The Mg_Si–C_Si complex in alpha-quartz silica (charge -2, C1 symmetry, local vibrational mode: the 2nd highest of 4, mostly of atoms other than the defect's C, in a phonon gap) was studied in r2SCAN (remark: its lab check passed, but had no case like this), where its ¹²C→¹³C isotope shift of the harmonic frequency for the defect's C atom equals -3.1 1/cm.
Within rev-vdW-DF2 with HSE06 band edges, Mg_Ge in zinc-blende GeSi (each chemical potential set to the energy per atom of the pure element) (remark: not checked against measurements) is found to have a defect formation enthalpy with the Fermi energy at midgap of 2.19 eV and a most stable charge state with the Fermi level at midgap of -1 e.
The adsorbed product of the step Si-H* + AlEt3 → Si-AlEt2* + C2H6 on Si(100)-(2×1), with one H on each dimer atom (coverage 0.85 per nm²) was studied in r2SCAN on r2SCAN+rVV10 geometries (remark: the product may have lower forms), where its adsorbate-induced vacuum level shift relative to the adsorbate-free surface equals -0.28 eV.
the TiBr3/TiSi(210) adsorption system (Si-terminated surface, crystal axes chosen so that b < c < a) was studied in rev-vdW-DF2 (remark: this method missed its lab check), where its E_ads (negative if bound) equals -3.37 eV and its formation energy with Ti(s), HBr(g) and H2(g) as reference states equals -6.09 eV.
A surface Hf atom (bonded to 6 O, and to O of the adsorbate; 1.3 Å below the adsorbate-free surface's top heavy atom) beside the adsorbed product of the step MoO2Cl2 → MoO2Cl* + Cl* on pristine (-111) facet of m-HfO2 (coverage = 0.76/nm2) was studied in r2SCAN ΔSCF on r2SCAN+rVV10 geometries (remark: its lab check passed, but had no case like this; its calibration, in a metal, may not carry over; the product may have lower forms; less sure for a transition metal in a compound), where its Hf 4f7/2 BE (vs. E_vac of the adsorbate-free surface, one-point calibration to experiment) equals 21.79 eV.
Within r2SCAN, an In atom (bonded to 5 O; 3.82 Å from the defect) at an O vacancy (charge 0; the missing O was bonded to 1 In, 1 Ga and 2 Zn; nearest metals Ga at 1.5 Å, Zn at 1.5 Å, In at 2.2 Å, Zn at 2.5 Å and Zn at 3.6 Å) in a-InGaZnO4 (cooling rate 3 K/ps) (remark: not checked against measurements; a learned potential made the glass; with the core hole its sign may differ) is found to have an In 1s BE shift (initial state only) vs. mean In BE of the defect-free film of 0.14 eV and an initial-state In 1s core-level shift (CLS) from the same atom's binding energy in the pristine structure of 0.01 eV.
Within r2SCAN ΔSCF on r2SCAN+rVV10 geometries, a C atom (bonded to 3 C and Ru; C-C 1.41 to 1.50 Å, C-Ru 2.20 Å; one of 2 alike) of intact adsorbed (2,4-dimethylpentadienyl)(ethylcyclopentadienyl)ruthenium on bare Mo(110) surface (coverage = 0.89/nm2) (remark: not checked against measurements; partly dissociated, with a bond stretched by over 18%) is found to have a core-level C 1s binding-energy shift (relative to C bonded to 3 C and Ru in gaseous Ru(EtCp)(dmpd), 1.43, 1.43, 1.51 and 2.15 Å from its heavy neighbours, after adding the adsorbate-free surface's work function) of -0.73 eV, an initial-state part of the C 1s shift (relative to C bonded to 3 C and Ru in gaseous Ru(EtCp)(dmpd), 1.43, 1.43, 1.51 and 2.15 Å from its heavy neighbours, after adding the adsorbate-free surface's work function) of 1.61 eV and a final-state (screening) part of the C 1s shift (relative to C bonded to 3 C and Ru in gaseous Ru(EtCp)(dmpd), 1.43, 1.43, 1.51 and 2.15 Å from its heavy neighbours, after adding the adsorbate-free surface's work function) of -2.34 eV.
Within HSE06 ΔSCF on r2SCAN+rVV10 geometries, a C atom (bonded to H, O and 2 C; one of 4 alike) of intact adsorbed Ti(OiPr)4 on bare, unpassivated (0001) surface of the α polymorph of Al2O3 (coverage = 0.73/nm2) (remark: not checked against measurements) is found to have a core-level C 1s binding-energy shift (relative to C bonded to H, O and 2 C in gaseous Ti(OiPr)4) of -0.29 eV.
a shorted Hf0.5Zr0.5O2-based FeCAP (Pca21 phase, (111) orientation) with Cu(111) electrodes (single-domain ordered-alloy film of 6 cation layers, abrupt interfaces, fcc-Cu coherently strained to the film, cubic fluorite as the polarization reference) was studied in RPBE on r2SCAN+rVV10 geometries (remark: the same calculation in HSE06 missed its lab check; the electrode is strained by up to 5.7%), where its electron barrier Φ_e at the interface with negative bound polarization charge equals 1.49 eV, its electron barrier Φ_e at the interface with positive bound polarization charge equals 1.37 eV, its p-type SBH (polarization away from the interface) equals 2.66 eV and its hole Schottky barrier height with polarization pointing toward the interface equals 2.77 eV.
Within r2SCAN+rVV10, pivalic acid adsorbed on TiN (100), bare (1.16 nm² supercell) is found to have a d_min(O_molecule–Ti_surface) of 2.18 Å, a d_min(H_molecule–N_surface) of 1.53 Å, an adsorption-induced elongation of the molecule's longest-stretched O-H bond of 11 % and a Q_Bader(adsorbate) of -0.13 e.
the gas-phase dissociation ScCp3⁻ → ScCp2 + Cp⁻ was studied in ωB97M-V//ωB97X-D3(BJ) (remark: not checked against measurements), where its D(0 K) equals 1.86 eV.
Rh(C2H4)2Cp adsorbed on Rh(211) was studied in optB88-vdW//rev-vdW-DF2 (remark: the same calculation in rev-vdW-DF2 missed its lab check; some starts fell apart, so it may be short-lived), where its formation energy (against Rh(C2H4)2Cp(g)) equals -2.90 eV and its formation energy with Rh(s), CH4(g) and H2(g) as reference states equals 7.46 eV.